At the MACE-MPA-0 (machine-learned potential) level, Cu2ZnSiO4 (P-3m1) shows an E_form of -1.20 eV/atom. According to PET-MAD-S 1.6 (machine-learned potential), CaMgF4 (P4/mmm, no. 123) has an E_form of -3.94 eV/atom. According to GGA-PBE, Ru2PtNi (Cmmm, no. 65) has an E_form of 0.14 eV/atom. At the PW91 level, Li3AuO (Pm-3m, no. 221) shows an E_form of -1.26 eV/atom. At the PET-OMat-S (machine-learned potential) level, Zr3VB4 (Pm) shows an E_form of -0.67 eV/atom. At the GGA-PBE level, TaTi3Si3Ge (Pmm2, no. 25) (remark: doubtful: it includes the strain energy of another functional's geometry) shows an E_form of -0.42 eV/atom. At the DFT-LDA level, GaLuO3 (R3c, no. 161) (remark: doubtful: it includes the strain energy of another functional's geometry) shows an E_form of -2.99 eV/atom. At the PET-OMat-S (machine-learned potential) level, AgV2Sb3 (P-4m2, no. 115) shows an E_form of 0.09 eV/atom. At the GGA-PBE level, SnGePb14 (P-42m, no. 111) shows an E_form of 0.24 eV/atom. According to GGA-PBE, Ga2Al2Sb3As (Pm) has an E_form of -0.21 eV/atom. At the SevenNet-l3i5 (machine-learned potential) level, BiAlO3 (P6_3/mmc, no. 194) shows an E_form of -1.94 eV/atom. At the MACE-MPA-0 (machine-learned potential) level, CaMg4Hf (P-6m2, no. 187) shows an E_form of 0.10 eV/atom. At the PET-OMat-S (machine-learned potential) level, Pb2SbNbTe6 (P-3m1, no. 164) shows an E_form of -0.02 eV/atom. According to MACE-MPA-0 (machine-learned potential), Ge2Sn2SeTe3 (P4/mmm, no. 123) has an E_form of -0.20 eV/atom. At the rSCAN level, Sc4HfGeSi2O14 (Cm, no. 8) (remark: doubtful: it includes the strain energy of another functional's geometry) shows an E_form of -3.37 eV/atom. At the PET-MAD-S 1.6 (machine-learned potential) level, Cd4ZnSe5 (I-4m2, no. 119) shows an E_form of -0.78 eV/atom.